According to DFT-LDA, a (10-10)-oriented Sc3FeGa3Sn2 surface (P-62m, hexagonal) (18.0 Å slab) has a density of states N(E) averaged over approximately E_F ± 0.2 eV of 0.475 states/eV per atom.

At the DFT-LDA level, Ta5Pd (P4/mmm, tetragonal) shows a density of states N(E) averaged over approximately E_F ± 0.2 eV of 0.985 states/eV per atom.